crystal & case & theory & remark & result \\
\hline
gas-phase silylation reaction CuCl + Si$_{2}$H$_{6}$ → Cu(SiH$_{3}$) + SiH$_{3}$Cl & - & ωB97M-V//ωB97X-D3(BJ) & not checked against measurements & activation enthalpy at 298 K (from separated reactants, singlet path) -21.5 kJ/mol \\
the gas-phase reaction Al(CH3)2Br → Al(CH2)Br + CH4 & - & PBE0-D3(BJ) & the same calculation in ωB97M-V missed its lab check on main-group barriers & activation enthalpy at 298 K (one step) 324.2 kJ/mol; activation entropy at 298 K and 1 bar (one step) -10 J/(mol K) \\
the gas-phase reaction AsH2Br → AsH + HBr & - & CCSD(T)//ωB97M-V & not checked against measurements; the products need a change of spin & activation enthalpy at 298 K (one step) 237.2 kJ/mol \\
gas-phase reaction BCl2(NEtMe) → BHCl2 + MeN=CHMe & - & PBE0-D3(BJ) & not checked against measurements & activation enthalpy at 298 K (one step) 235.9 kJ/mol; activation entropy at 298 K and 1 bar (one step) -6 J/(mol K) \\
vapor-phase SiCl$_{2}$ insertion into a bond of SiH$_{2}$I$_{2}$ producing SiH$_{2}$ISiCl$_{2}$I & - & PBE0-D3(BJ)//ωB97X-D3(BJ) & the same calculation in ωB97M-V missed its lab check on activation energies & activation enthalpy at 298 K (from separated reactants, singlet path) 6.8 kJ/mol \\
gas-phase abstraction from WOF$_{4}$ by atomic hydrogen to form WOF$_{3}$ and HF & - & CCSD(T)//ωB97X-D3(BJ) & the same calculation in ωB97M-V missed its lab check on activation energies; a large T1 diagnostic; strong spin-orbit coupling is left out; its basis overbinds saddles with such heavy atoms, so the barrier is probably too low & activation enthalpy at 298 K (from separated reactants, doublet path) 95.5 kJ/mol \\
gas-phase reaction Nb(OMe)5 → NbH(OMe)4 + HCHO & - & r2SCAN-D4//PBE0-D3(BJ) & not checked against measurements; the saddle lies below the separated products & activation enthalpy at 298 K (one step) 199.8 kJ/mol \\
the gas-phase protolysis NbCl5 + CH3CH(CH3)OH → Nb(CH3CH(CH3)O)Cl4 + HCl & - & r2SCAN-D4//ωB97X-D3(BJ) & the same calculation in ωB97M-V missed its lab check on activation energies & activation enthalpy at 298 K (from separated reactants, singlet path) -23.1 kJ/mol \\
the gas-phase reaction Si(CH3)3(OCH3) + Si(OH)3(Si(OH)3) → Si(CH3)3(Si(OH)3) + Si(OH)3(OCH3) & second reactant: a molecular model of an oxygen vacancy, which is an Si-Si bond; surface modeled: silica & ωB97M-V//ωB97X-D3(BJ) & not checked against measurements & activation enthalpy at 298 K (from separated reactants, singlet path) 121.7 kJ/mol \\
gas-phase reaction W((CH3)3CN)2(N(CH3)2)2 → W((CH3)3CN)2(CH3NCH2) + HN(CH3)2 & - & ωB97M(2)//PBE0-D3(BJ) & the same calculation in ωB97M-V missed its lab check on main-group barriers; the saddle lies below the separated products & activation enthalpy at 298 K (one step) 184.5 kJ/mol \\
the gas-phase reaction BH2(NEt2) → BH + HNEt2 & - & ωB97M-V//PBE0-D3(BJ) & not checked against measurements; the saddle lies below the separated products; the program warned about an electronic state & activation enthalpy at 298 K (one step) 435.3 kJ/mol; Gibbs energy of activation at 298 K and 1 bar (one step) 435 kJ/mol; Gibbs energy of activation at 500 K and 1 bar (one step) 434 kJ/mol; Gibbs energy of activation at 700 K and 1 bar (one step) 433 kJ/mol \\
gas-phase reaction SnH3(OEt) → SnH3(OH) + C2H4 & - & CCSD(T)//PBE0-D3(BJ) & not checked against measurements & activation enthalpy at 298 K (one step) 257.9 kJ/mol \\
the gas-phase reaction Sn(tBu)4 → SnH(tBu)3 + Me2C=CH2 & - & ωB97M-V//PBE0-D3(BJ) & not checked against measurements & activation enthalpy at 298 K (one step) 348.0 kJ/mol; Gibbs energy of activation at 298 K and 1 bar (one step) 339 kJ/mol; Gibbs energy of activation at 500 K and 1 bar (one step) 334 kJ/mol; Gibbs energy of activation at 700 K and 1 bar (one step) 329 kJ/mol \\
gas-phase reaction Lu(OEt)3 → Lu(OH)(OEt)2 + C2H4 & - & PBE0-D3(BJ) & not checked against measurements & activation enthalpy at 298 K (one step) 271.8 kJ/mol; activation entropy at 298 K and 1 bar (one step) 1 J/(mol K) \\
gas-phase reaction H2O + Si(NH2)4 → NH3 + Si(OH)(NH2)3 & second reactant: a molecular model of an amino group; surface modeled: silicon nitride & ωB97M-V//ωB97X-D3(BJ) & not checked against measurements & activation enthalpy at 298 K (from separated reactants, singlet path) 71.2 kJ/mol \\
gas-phase reaction Ga(tBu)3 + NH3 → Ga(tBu)2(NH2) + isobutane & - & ωB97M-V//PBE0-D3(BJ) & not checked against measurements; the barrier from the reactants' complex may be much higher & activation enthalpy at 298 K (one step, from separated reactants) 63.5 kJ/mol; Gibbs energy of activation at 298 K and 1 bar (one step, from separated reactants) 109 kJ/mol; Gibbs energy of activation at 500 K and 1 bar (one step, from separated reactants) 140 kJ/mol; Gibbs energy of activation at 700 K and 1 bar (one step, from separated reactants) 170 kJ/mol \\
gas-phase reaction Sr(NEtMe)2 → SrH(NEtMe) + MeN=CHMe & - & CCSD(T)//PBE0-D3(BJ) & not checked against measurements; the saddle lies below the separated products & activation enthalpy at 298 K (one step) 85.4 kJ/mol \\
gas-phase reaction TiBr4 + SiH4 → TiHBr3 + SiH3Br & - & CCSD(T)//PBE0-D3(BJ) & not checked against measurements & activation enthalpy at 298 K (one step, from separated reactants) 123.3 kJ/mol \\
gas-phase reaction GaI3 + HF → GaFI2 + HI & - & r2SCAN-D4//PBE0-D3(BJ) & not checked against measurements; the saddle lies below the separated products; the barrier from the reactants' complex may be much higher & activation enthalpy at 298 K (one step, from separated reactants) 18.8 kJ/mol \\
the gas-phase reaction Al(C2H5)3 → AlH(C2H5)2 + C2H4 & - & optB88-vdW//PBE0-D3(BJ) & the same calculation in ωB97M-V missed its lab check on main-group barriers; the saddle lies below the separated products & activation enthalpy at 298 K (one step) 100.6 kJ/mol \\
gas-phase reaction Mo(EtCp)(CO)2(NO) + NH3 → Mo(NH2)(CO)2(NO) + EtCpH & - & r2SCAN-D4//PBE0-D3(BJ) & not checked against measurements; the saddle lies below the separated products; the barrier from the reactants' complex may be much higher & activation enthalpy at 298 K (one step, from separated reactants) 146.1 kJ/mol \\
gas-phase reaction GaH2(NH2) → GaH + NH3 & - & ωB97M-V//PBE0-D3(BJ) & not checked against measurements & activation enthalpy at 298 K (one step) 264.2 kJ/mol; Gibbs energy of activation at 298 K and 1 bar (one step) 261 kJ/mol; Gibbs energy of activation at 500 K and 1 bar (one step) 260 kJ/mol; Gibbs energy of activation at 700 K and 1 bar (one step) 258 kJ/mol \\
gas-phase reaction In(OEt)3 + NH3 → In(NH2)(OEt)2 + EtOH & - & PBE0-D3(BJ) & not checked against measurements; the saddle lies below the separated products; the reactants first form a complex; the barrier from the reactants' complex may be much higher & activation enthalpy at 298 K (one step, from separated reactants) -47.3 kJ/mol; activation entropy at 298 K and 1 bar (one step, from separated reactants) -162 J/(mol K) \\
gas-phase reaction Si(iPr)(OMe)3 → SiH(OMe)3 + propene & - & ωB97M-V//PBE0-D3(BJ) & not checked against measurements & activation enthalpy at 298 K (one step) 344.8 kJ/mol; Gibbs energy of activation at 298 K and 1 bar (one step) 351 kJ/mol; Gibbs energy of activation at 500 K and 1 bar (one step) 354 kJ/mol; Gibbs energy of activation at 700 K and 1 bar (one step) 356 kJ/mol \\
RuOF$_{4}$ + H$_{2}$O → Ru(OH)$_{2}$F$_{4}$ (addition, gas phase) & - & PBE0-D3(BJ)//ωB97X-D3(BJ) & not checked against measurements; spin-contaminated & activation enthalpy at 298 K (from separated reactants, singlet path) 134.7 kJ/mol \\
gas-phase conversion of TiCl$_{4}$ to TiCl$_{3}$I via protonolysis by HI with release of HCl & - & r2SCAN-D4//ωB97X-D3(BJ) & the same calculation in ωB97M-V missed its lab check on activation energies & activation enthalpy at 298 K (from separated reactants, singlet path) 49.2 kJ/mol \\
gas-phase reaction Ge(NEt2)2 → Ge(NHEt)(NEt2) + C2H4 & - & PBE0-D3(BJ) & not checked against measurements & activation enthalpy at 298 K (one step) 259.6 kJ/mol; activation entropy at 298 K and 1 bar (one step) -1 J/(mol K) \\
gas-phase reaction BEt3 → BHEt2 + C2H4 & - & CCSD(T)//ωB97M-V & the same calculation in ωB97M-V missed its lab check & activation enthalpy at 298 K (one step) 140.1 kJ/mol \\
gas-phase reaction Hf(NHMe)(NMe2)3 → HfH(NMe2)3 + HN=CH2 & - & ωB97M(2)//PBE0-D3(BJ) & not checked against measurements; the saddle lies below the separated products & activation enthalpy at 298 K (one step) 176.2 kJ/mol \\
gas-phase reaction SiPh(OMe)3 + H2O → Si(OH)(OMe)3 + C6H6 & - & CCSD(T)//PBE0-D3(BJ) & not checked against measurements; the barrier from the reactants' complex may be much higher & activation enthalpy at 298 K (one step, from separated reactants) 154.3 kJ/mol \\
the gas-phase reaction ZnMe(NHiPr) → ZnMe(NH2) + propene & - & PBE0-D3(BJ) & not checked against measurements & activation enthalpy at 298 K (one step) 253.7 kJ/mol; activation entropy at 298 K and 1 bar (one step) -12 J/(mol K) \\
gas-phase silylation reaction MoO$_{2}$F$_{2}$ + SiHCl$_{3}$ → MoO$_{2}$(SiCl$_{3}$)F + HF & - & CCSD(T)//ωB97X-D3(BJ) & not checked against measurements; its basis overbinds saddles with such heavy atoms, so the barrier is probably too low & activation enthalpy at 298 K (from separated reactants, singlet path) 179.0 kJ/mol \\